Computed values

[r²SCAN] Cu5PdZn2 (space group Pbam): reflectance at a wavelength of 450 nm = 58 %, reflectance at a wavelength of 550 nm = 70 %, reflectance at a wavelength of 633 nm = 75 %, reflectance at a wavelength of 650 nm = 76 %
[r²SCAN] MnNbNi6 (space group P4/mmm): ε_2^inter(0.5 eV) = 25, ε_2^inter(0.75 eV) = 43, ε_2^inter(1 eV) = 53, ε_2^inter(1.25 eV) = 63, ε_2^inter(1.5 eV) = 48, ε_2^inter(2 eV) = 34
[r²SCAN] AlBaO8P2 (space group P-3m1): incompressibility = 84 GPa
[r2SCAN+rVV10 shifted to the HSE06 gap] GeS3Tl2 (space group P-1): n(589 nm) at 35° from the a axis = 2.77, n(589 nm) at 55° from the a axis = 2.85, principal index of refraction at λ = 589 nm with vibration direction 26° from c = 3.06